Task: estimate the r2SCAN-D4/SMD//B3LYP-D4 result for aqueous Si-C hydrolysis of low-k OSG (cluster model Si(CH$_{3}$)(OH)$_{2}$-CH$_{3}$) (dissociative pathway, +3 explicit H2O, plain water) (remark: this method missed its lab check).
Answer: Gibbs free energy of activation ΔG‡ at 25 °C for the greatest climb from the reactants or any previously reached minimum 175.2 kJ/mol and log10 of the per-bond transition state theory rate in s⁻¹ at 25 °C in pure H2O -17.9